CaAgP (P63/mmc) by DFT-PBEsol => enthalpy of formation -0.8 eV atom⁻¹
InRb2S4Sc (P-3m1) by SCAN+rVV10 => enthalpy of formation -1.6 eV atom⁻¹
YCuZnAl (R3m) by DFT-r2SCAN => enthalpy of formation -0.4 eV atom⁻¹
Sn2PbSi (I-42d) by MS2 (remark: doubtful: it includes the strain energy of another functional's geometry) => enthalpy of formation 0.2 eV atom⁻¹
As2In3S (P-3m1) by TM => enthalpy of formation -0.3 eV atom⁻¹
HgIn2Te4 (P-42m) by DFT-r2SCAN => enthalpy of formation -0.4 eV atom⁻¹
Cu3GeMg3 (R-3m) by DFT-r2SCAN => enthalpy of formation 0.0 eV atom⁻¹
Al4GeSiY2Zn2 (Amm2) by PET-OMat-S (machine-learned potential) => enthalpy of formation -0.4 eV atom⁻¹